CdZn7S6Te2 (space group Cm), neutral S vacancy (site 4 of 4), 32-atom cell, from the pure elements by PBEsol -> formation energy 3.78 eV
Hf2Zr2TiSe10 (space group #156), neutral Ti-on-Hf antisite (Ti_Hf) (site 1 of 2), 45-atom supercell, elemental reference states by rVV10 -> formation energy 0.70 eV